{"compound": "Ba2PaOsO8", "space_group": "P-1", "method": "r²SCAN", "distance to the next valence band of its spin [eV]": 0.84}
{"compound": "YCr₂S₄", "space_group": "Imma, no. 74", "method": "r²SCAN", "distance to the next valence band of its spin [eV]": 0.00}
{"compound": "La₂MnO₆", "space_group": "C2/c, no. 15", "method": "r2SCAN+U", "distance to the next valence band of its spin [eV]": 0.09}
{"compound": "NiFe₂V₃(PO₄)₆", "space_group": "P1, no. 1", "method": "r2SCAN+U", "distance to the next valence band of its spin [eV]": 0.54, "distance to the valence top of the other spin [eV]": 0.47}
{"compound": "HgMnGa4S8", "space_group": "P-4", "method": "r²SCAN", "distance to the next valence band of its spin [eV]": 0.10}
{"compound": "C₄H₆Mn₂O₆", "space_group": "P2₁/c, no. 14", "method": "r2SCAN+U+rVV10", "distance to the next valence band of its spin [eV]": 0.05}
{"compound": "Cs₄Bi₂CuCl₁₂", "space_group": "C2/m, no. 12", "method": "r2SCAN+rVV10", "distance to the next valence band of its spin [eV]": 0.00}
{"compound": "AgPdSn₂F₁₁", "space_group": "C2/m, no. 12", "method": "r²SCAN", "distance to the next valence band of its spin [eV]": 0.00}